{"compound": "LaAsS", "space_group": "Pnma", "method": "r²SCAN+D4", "⁷⁵As NQR frequency [MHz]": 122.7}